Crystal & Space group & Theory & Result \\
\hline
Ca2PbTe3 & Immm & r2SCAN & calculated band gap 2.0 eV \\
AlInO3 & No. 194 & HSE06 & volume 12 Å³/atom \\